Calculated properties

ordered Hf$_{0.5}$Ti$_{0.5}$ZrSeO$_{5}$ (space group Cm) by vdW-DF-C09 (remark: doubtful: it includes the strain energy of another functional's geometry) -> energy of mixing from HfZrSeO5 and TiZrSeO5 in the Pm structure -4.321 meV/atom